{"compound": "Sn3Si5Ge8", "space_group": "R3m", "system": "neutral Si-on-Ge antisite (site 7 of 8), 48-atom cell", "method": "HSE06", "density of states N(E) averaged over approximately EF ± 0.4 eV [states/eV per atom]": 0.023}